At the r²SCAN+D3(BJ) level, monoclinic Bi2Sb2Se3TeS2 [Pm] (remark: doubtful: it includes the strain energy of another functional's geometry) shows an energy of mixing from Bi2Sb2Se3Te3 and Bi2Sb2Se3S3 in the Pm structure of 0.742 meV/atom.